| compound | space group | method | remark | energy of mixing from CoFe and CoAl in the Pm-3m structure [meV/atom] |
|---|---|---|---|---|
| Co3AlFe2 | P-3m1, #164 | MS2 | doubtful: it includes the strain energy of another functional's geometry | -34.34 |